Computed values

Within r2SCAN+U, tetragonal Cu4O10Si3 in I4_1/amd is found to have a bulk modulus B0 of 103 GPa.
Within r2SCAN, tetragonal Fe2Pd3Si in P4/mmm is found to have a bulk modulus B0 of 170 GPa.
tetragonal Mn2SiTe4 in P-4m2 was studied in r2SCAN+rVV10, where its bulk modulus B0 equals 22 GPa.
tetragonal K8Nb5O24Os3 in I4/mmm was studied in r2SCAN, where its bulk modulus B0 equals 201 GPa.
Within r2SCAN, tetragonal HfPt6Sc in P4/mmm is found to have a bulk modulus B0 of 234 GPa.
Within r2SCAN+rVV10, monoclinic CuGe3Pt3Sn in Pm is found to have a bulk modulus B0 of 124 GPa.
orthorhombic AsFeMn in Cmc2_1 was studied in r2SCAN, where its bulk modulus B0 equals 79 GPa.
Within PBEsol, cubic AgC2GaSc6 in Fm-3m is found to have a bulk modulus B0 of 105 GPa.
ClKO3 phase II in R3m was studied in r2SCAN, where its bulk modulus B0 equals 19 GPa.
Within r2SCAN+rVV10, monoclinic CuMn4SbTe3 in Cm is found to have a bulk modulus B0 of 34 GPa.
Al2VO4 in R-3m was studied in r2SCAN+U, where its bulk modulus B0 equals 84 GPa.
Within r2SCAN+rVV10, hexagonal Fe3Nb2Zn in P6_3/mmc is found to have a bulk modulus B0 of 173 GPa.
MgAlH5 in P21/c was studied in r2SCAN, where its bulk modulus B0 equals 46 GPa.
Within r2SCAN, monoclinic OsTcTe4 in P2_1/c is found to have a bulk modulus B0 of 120 GPa.
Within r2SCAN, tetragonal CrSi3Ta4 in I4/mcm is found to have a bulk modulus B0 of 216 GPa.
rhombohedral HfO3V in R3c was studied in r2SCAN+U, where its bulk modulus B0 equals 182 GPa.
cubic Ba4Be4Si19 in I-43m was studied in r2SCAN, where its bulk modulus B0 equals 78 GPa.
tetragonal GaIr8Ti3 in P4/mmm was studied in r2SCAN, where its bulk modulus B0 equals 296 GPa.
orthorhombic Co2O8Si3 in I2_12_12_1 was studied in r2SCAN, where its bulk modulus B0 equals 63 GPa.
Within r2SCAN, A15 IrNb3 is found to have a bulk modulus B0 of 234 GPa.
tetragonal AsB2P in I-42d was studied in r2SCAN+rVV10, where its bulk modulus B0 equals 158 GPa.
Within r2SCAN, cubic CoFe2OZr3 in Fd-3m is found to have a bulk modulus B0 of 158 GPa.
Within r2SCAN+U, triclinic In3O6W in P-1 is found to have a bulk modulus B0 of 183 GPa.
Within r2SCAN, orthorhombic Cs2CuO3 in Cmcm is found to have a bulk modulus B0 of 33 GPa.
tetragonal Co4Ni in I4/m was studied in r2SCAN, where its bulk modulus B0 equals 215 GPa.
Within r2SCAN, rhombohedral ordered W0.875Mo0.125 in R-3m is found to have a bulk modulus B0 of 314 GPa.
hexagonal Ir2Sc in P6_3/mmc was studied in r2SCAN, where its bulk modulus B0 equals 237 GPa.
Within r2SCAN+rVV10, rhombohedral BaBi2In2 in R-3m is found to have a bulk modulus B0 of 36 GPa.
Within r2SCAN, Mg2SiO4 in Cmmm is found to have a bulk modulus B0 of 152 GPa. In experiments on Mg2SiO4 (olivine, Pnma), the bulk modulus is 129 GPa (adiabatic).
monoclinic O14S4Te in P2_1/c was studied in r2SCAN+D4, where its bulk modulus B0 equals 18 GPa.
Within r2SCAN+U, monoclinic MnO9Sr3Tc2 in C2/c is found to have a bulk modulus B0 of 169 GPa.
rhombohedral Mg7Mn6NiO14 in R-3 was studied in r2SCAN+U, where its bulk modulus B0 equals 165 GPa.